{"formula": "orthorhombic CrMoO4", "sg": "Cmmm", "xc": "r²SCAN+U", "heat of formation [eV per atom]": -2.16}